Calculated properties

Compound; Space group; Case; Method; Remark; Result; experiment
MoIr5Al4; P4/mmm, no. 123; -; DFT-LDA; doubtful: it includes the strain energy of another functional's geometry; formation energy -0.78 eV atom⁻¹; -
Au2AgZn; P4/mmm; at 12 GPa; HISS; -; "density of states N(E) averaged over approximately E_F ± 0.2 eV 0.231 states/eV per atom; ⟨v_F⟩ 11.87 10⁵ m/s"; -
SrCd2Al3; P6/mmm, no. 191; -; DFT (r2SCAN); -; c-axis resistivity–mean free path product 11.61 10⁻¹⁶ Ω m²; -
Ca2Au; I4/mmm, no. 139; -; optB88-vdW; -; atomic volume 28.3 Å^3/atom; -
MgAgScTe3; Cm, no. 8; -; DFT (r2SCAN); without LO-TO splitting; highest-frequency Γ mode without LO–TO splitting 255 1/cm; -
Ta2Os; P-3m1; -; DFT (PBEsol); without LO-TO splitting; highest-frequency Γ mode without LO–TO splitting 204 1/cm; -
K2TlIn3Br6; C2; -; DFT (r2SCAN); -; "avg. distance from Tl to its 6 NNs 3.342 Å; avg. distance from In to its 6 NNs 3.326 Å"; -
magnesium tin nitride (MgSnN2); R3m, no. 160; -; PET-OMat-S (machine-learned potential); -; formation energy -0.29 eV atom⁻¹; -
gamma-Si3N4; Fd-3m; +1% biaxial strain in the (111) plane; hybrid DFT (HSE06); -; "calculated minimum direct band gap 4.552 eV; E_strain 4.404 meV/atom; mean biaxial stress (tension positive) 8.450 GPa"; unstrained Si3N4 (γ, spinel, Fd-3m): band gap 5.05 eV
KCuH2; C2/m, no. 12; -; DFT (PBEsol); -; formation energy -0.17 eV atom⁻¹; -
Cd2Hg2SeS2Te; Pm, no. 6; -; DFT (r2SCAN); without LO-TO splitting; highest-frequency Γ mode without LO–TO splitting 259 1/cm; -
BaSrCa2Sb2O; I4mm, no. 107; -; WC; -; harmonic average of the effective mass of holes over crystal directions 0.206 m_e; -